According to r2SCAN+U, BaNi2V2O8 in R-3 has a mh (∥ ab) of 2.3 m_0.